DFT results

We ran TASK on oxygen interstitial near the interface between orthorhombic HfO2(100) and amorphous SiO2 (1.2 Å into the amorphous SiO2 from interface 1, bonded to 2 O at charge +2, bonded to 1 Hf + 1 Si at charge -2) (remark: one site in one model; one charge is only metastable; includes a wider rearrangement of the stack; the defect moves or rebonds away from this site; its depth differs with its charge; the same calculation in HSE06 missed its lab check) and found that its defect charge transition energy (+2/+1) above the valence band edge of orthorhombic HfO2 is -0.19 eV.